At the r2SCAN level, a rhenium atom occupying a magnesium lattice site (Re_{Mg}) in chalcopyrite magnesium silicon arsenide (1 in every 16 substituted) shows a substitution energy E_sub of 4.36 eV.
According to r2SCAN+rVV10, an arsenic atom occupying a tellurium lattice site (As_{Te}) (site 2 of 2) in W2S2SeTe in P3m1 (1 in every 6 substituted) has a substitution energy E_sub of 0.18 eV.
According to SevenNet-l3i5 (machine-learned potential), Gd substituting for Ti in rock-salt TiC in Fm-3m (1 in 16) has a substitution energy E_sub of 3.39 eV.
According to PET-OMat-S (machine-learned potential), a lutetium atom occupying a magnesium lattice site (Lu_{Mg}) in magnesium metasilicate post-perovskite (1 in every 6 substituted) has a substitution energy E_sub of -0.11 eV.